## Hf2VC3 (P-3m1), (10-10) surface, 8.2 Å film
LDA results
electron work function: 3.6 eV

## V2Ni13 (P-1), (010) surface, 11.4 Å film
PBEsol results
electron work function: 4.7 eV